Computed values

Ge on Si's site next to interstitial F in α-quartz SiO2 (P3221) (in its lowest form at each charge) was studied in HSE06 hybrid DFT (remark: not checked against measurements), where its ΔEf (q = -1, EF = E_VBM) at a hydrostatic volume change ΔV/V0 = -1.5% equals 80 meV, its ΔEf (q = -1, EF = E_VBM) at a hydrostatic volume change ΔV/V0 = +1.5% equals -81 meV, its ΔE_form (-2% biaxial strain, (001) plane, q = -1, EF at VBM) equals 279 meV, its strain-induced shift in formation energy for the lowest-energy defect orientation, uniaxial stress along [100], -1% strain, q = -1, EF = E_VBM equals 45 meV and its strain-induced shift in formation energy for the lowest-energy defect orientation, uniaxial stress along [100], +1% strain, q = -1, EF = E_VBM equals -92 meV.